Simulation summary

compound & system & method & remark & energy difference from the polar Pca2_1 phase, E − E(Pca2_1) [meV per formula unit] \\
\hline
Ga:Hf₀.₅Zr₀.₅O₂ in the antipolar Pbca phase, 12.5 cation% Ga, with compensating V_O on 3.12% of O sites & fully relaxed, single Hf₁₄Zr₁₄Ga₄O₆₂ SQS & HSE06 on r2SCAN+rVV10 geometries & not checked against measurements & 30.2 \\
(Lu, Nb) co-doped monoclinic Hf₀.₅Zr₀.₅O₂ (P21/c) with 12.5% Lu and 12.5% Nb on the cation sites & fully relaxed, single Hf₁₂Zr₁₂Lu₄Nb₄O₆₄ SQS & r2SCAN+rVV10 & not checked against measurements & -27.1 \\
tetragonal Hf₀.₅Zr₀.₅O₂:In,Ta (P42/nmc, 3.12% In and 3.12% Ta relative to all cations) & fully relaxed, single Hf₁₅Zr₁₅InTaO₆₄ SQS & HSE06 on r2SCAN+rVV10 geometries & the same calculation in r2SCAN+rVV10 missed its lab check & 53.4 \\
non-polar orthorhombic (Pbcn) Hf0.5Zr0.5O2 with In on 6.25% of the cation sites and Ta on 6.25% of the cation sites & stress-free, one quasi-random Hf14Zr14In2Ta2O64 cell & r2SCAN+rVV10 & not checked against measurements & 66.9 \\
Gd/Nb-codoped HfO₂ in the antipolar Pbca phase, 6.25 cation% Gd and 6.25 cation% Nb & fully relaxed, single Hf₂₈Gd₂Nb₂O₆₄ SQS & DFT (LDA) & not checked against measurements & -17.3 \\
tetragonal (P42/nmc) ZrO2 with Gd on 12.5% of the cation sites, Si on 6.25% of the cation sites and compensating vacancies on 3.12% of the O sites & stress-free, one quasi-random Zr26Gd4Si2O62 cell & HSE06 on r2SCAN+rVV10 geometries & the same calculation in r2SCAN+rVV10 missed its lab check; the polar phase is strongly distorted; the tetragonal cell is distorted, and is tetragonal only on average & -58.4 \\
Pbca-phase HfO₂:Y (Y on 6.25% of cation sites) with compensating vacancies on 1.56% and further uncompensated vacancies on 3.12% of O sites & fully relaxed, single Hf₃₀Y₂O₆₁ SQS & DFT (LDA) & not checked against measurements; an electronic state is unsure & -3.4 \\
tetragonal ZrO₂:Gd,Nb (P42/nmc, 6.25% Gd and 6.25% Nb relative to all cations) & fully relaxed, single Zr₂₈Gd₂Nb₂O₆₄ SQS & DFT (r2SCAN) & the same calculation in r2SCAN+rVV10 missed its lab check & 10.5 \\